| compound | symmetry | system | functional | remark | result |
|---|---|---|---|---|---|
| (110) cubic AlN surface | #216 | 4.7 Å thin film | GGA-PBEsol | doubtful: it includes the strain energy of another functional's geometry | E_surf 2.54 J/m2 |
| monoclinic Na₃In₂CoO₆ | #12 | - | GGA-PBEsol | doubtful | static εr 11.5 |